Simulation summary

According to r2SCAN+rVV10, PtY6I10 (space group P-1) has a calculated minimum direct band gap of 0.88 eV and a calculated fundamental gap including spin–orbit effects of 0.73 eV.

According to hybrid DFT (HSE06), AgIn(SO4)2 (space group C2/m) has a calculated minimum direct band gap of 4.56 eV and a calculated fundamental gap including spin–orbit effects of 4.26 eV.

At the hybrid DFT (HSE06) level, AgCrTiS4 (space group P2) shows a calculated minimum direct band gap of 1.19 eV.

According to hybrid DFT (HSE06), NaF2 (space group Immm) has a calculated minimum direct band gap of 4.01 eV.

According to hybrid DFT (HSE06), ScAcK2Te4 (space group P2/m) has a calculated minimum direct band gap of 1.91 eV, a calculated fundamental gap including spin–orbit effects of 1.61 eV and a calculated smallest same-k valence-to-conduction gap with SOC of 1.61 eV.

At the hybrid DFT (HSE06) level, SrGe4O9 (space group P321) shows a calculated minimum direct band gap of 5.21 eV and a calculated fundamental gap including spin–orbit effects of 5.21 eV.

At the r2SCAN+U level, Nd2CuS2O14Te2 (space group P-1) (remark: 4f levels left out) shows a calculated minimum direct band gap of 2.73 eV and a calculated fundamental gap including spin–orbit effects of 2.70 eV.

According to hybrid DFT (HSE06), NiBr2F8 (space group P-1) has a calculated minimum direct band gap of 4.55 eV.

According to hybrid DFT (HSE06), MnTlNa2Cl6 (space group R3) has a calculated minimum direct band gap of 1.31 eV and a calculated fundamental gap including spin–orbit effects of 1.07 eV.

According to hybrid DFT (HSE06), CrSe3O9 (space group Cc) has a calculated minimum direct band gap of 1.87 eV.

According to r2SCAN+rVV10, Na2HgOCl2 (space group Cmcm) has a calculated minimum direct band gap of 3.59 eV and a calculated fundamental gap including spin–orbit effects of 3.48 eV.

According to hybrid DFT (HSE06), VZn2Tl3F9 (space group P-3m1) has a calculated minimum direct band gap of 2.56 eV and a calculated fundamental gap including spin–orbit effects of 2.40 eV.